First-principles data

## Li2RaGeSe4 [I-42m], -0.8% biaxial strain in the (001) plane
r2SCAN meta-GGA results
calculated smallest direct gap: 1.878 eV

## OsRuP4 [P2/m]
evGW@r²SCAN results
calculated smallest direct gap: 1.260 eV